First-principles data

Compound; Case; Functional; Remark; Ea from the adsorbed reactant [eV]
CH3NC(CH3)O(ads) → CH3CNCH3(ads) + O(ads) on the Cu(111) surface; -; r²SCAN+rVV10//rev-vdW-DF2; the same calculation in rev-vdW-DF2 missed its lab check; 1.79
CH3NCH(ads) → CH3NC(ads) + H(ads) on the Ni(111) surface; -; rev-vdW-DF2; this method missed its lab check; 0.76
reaction MoCp2Cl2* → Mo(cyclo[CCHCHCHCH])CpCl2* + H* on Mo(110) precovered with 1.7 (Cp) per nm²; 1.75 nm² of surface per periodic cell; RPBE//rev-vdW-DF2; "an adsorbed state may be short-lived; the barrier may be too low, as DFT didn't follow the whole path"; 0.54
reaction cyclo[C(CH3)(Si)CHCHCHCH]* → (MeCp)* + Si* on Si-terminated ZrSi2(021) (axes c < a < b); -; r²SCAN+rVV10//rev-vdW-DF2; the same calculation in rev-vdW-DF2 missed its lab check; 0.28